According to DFT (r2SCAN), Nb2Ga (P42/mnm) has an absorptive part ε_2 of the interband dielectric function averaged from 800 to 2500 nm of 65.

At the r2SCAN+rVV10 level, monoclinic Ba₂BiInP (P2₁/m, no. 11) shows a L* (CIELAB colour) of 65, a colour parameter a* of 0.00, a CIELAB b* of -3 and a chroma C* of 3.